First-principles data

We ran DFT-r2SCAN on amorphous Zr55Al27Y10La8 oxide (remark: a learned potential made the glass) and found that its ε$_s$ is 18.7.
We ran r²SCAN with HSE06's shift on amorphous 70.1SiO$_2$–26.8CaO–3.1P$_2$O$_5$ (mol%) (remark: a learned potential made the glass) and found that its computed Tauc gap energy E$_T$ is 6.92 eV and its refractive index n at λ = 633 nm is 1.543.
We ran DFT-r2SCAN on amorphous Al50Si37La13 oxide (remark: a learned potential made the glass) and found that its form. energy is -3.122 eV per atom.
When amorphous 51HfO$_2$–27TiO$_2$–22ZrO$_2$ (mol%) is calculated with DFT-r2SCAN (remark: a learned potential made the glass), the ε$_s$ is 22.3.
When amorphous 54B$_2$O$_3$–46Al$_2$O$_3$ (mol%) is calculated with r²SCAN with HSE06's shift (remark: a learned potential made the glass), the computed Tauc gap energy E$_T$ is 6.60 eV and the refractive index n at λ = 633 nm is 1.569.
When amorphous Ge15S58Se27 is calculated with r²SCAN with HSE06's shift (remark: a learned potential made the glass; this method failed a lab check: Tauc gap, between like materials), the computed Tauc gap energy E$_T$ is 2.04 eV.
We ran DFT-r2SCAN on amorphous Si77Al23 oxynitride with 68% N (remark: a learned potential made the glass) and found that its ε$_s$ is 8.24.
When a-As$_{40}$Ge$_{30}$Se$_{30}$ is calculated with r²SCAN+rVV10 (remark: a learned potential made the glass), the dens. is 4.689 g cm⁻³, the Young modulus is 30.3 GPa, the CN_avg is 3.00, the average bond distance is 2.453 Å and the energy of formation from the elements is -0.0271 eV per atom.
We ran r²SCAN with HSE06's shift on a-Y$_{0.55}$Si$_{0.38}$Al$_{0.07}$O$_{1.426}$N$_{0.176}$ (remark: a learned potential made the glass) and found that its computed Tauc gap energy E$_T$ is 5.13 eV and its refractive index n at λ = 633 nm is 1.852.
We ran r²SCAN with HSE06's shift on a-Si$_{73}$H$_{27}$ (1.958 g/cm3) (remark: a learned potential made the glass; this method failed a lab check: refractive index) and found that its refractive index n at λ = 633 nm is 3.465.
When amorphous 33.1Ga$_2$O$_3$–52.9ZnO–14In$_2$O$_3$ (mol%) is calculated with r²SCAN with HSE06's shift (remark: a learned potential made the glass), the refractive index n at λ = 633 nm is 2.003.
We ran r²SCAN+rVV10 on a-Si$_{0.35}$Hf$_{0.34}$La$_{0.31}$O$_{1.144}$N$_{0.467}$ (remark: a learned potential made the glass) and found that its dens. is 6.407 g cm⁻³, its Young modulus is 106 GPa, its ⟨CN_cation⟩ is 5.56, its average bond distance is 2.172 Å and its energy of formation from the elements is -2.90 eV per atom.